When substitutional aluminum on the scandium site paired with substitutional fluorine on the oxygen site in cubic scandium sesquioxide (charge state -1, C1 symmetry) is calculated with HSE06 at r2SCAN's lattice, the average distance between the defect Al and its 2 neighbouring O atoms in a supercell of 80 lattice sites sampled at a single k-point is 1.904 Å and the length of the F–Al bond at the defect center in a supercell of 80 lattice sites with single-k-point sampling is 1.951 Å.